Simulation summary

* GaN (wurtzite), Zn content 8.33% and Zr content 8.33% of cation sites, stress-free, Ga40Zn4Zr4N48 SQS supercell, one configuration: DFT-HSE06 (remark: not checked against measurements) piezoelectrically stiffened longitudinal sound velocity along the c axis 7.56 km/s
* GaN (wurtzite), Sr content 4.17% and Hf content 4.17% of cation sites, stress-free, Ga44Sr2Hf2N48 SQS supercell, one configuration: DFT-HSE06 (remark: not checked against measurements) piezoelectrically stiffened longitudinal sound velocity along the c axis 7.45 km/s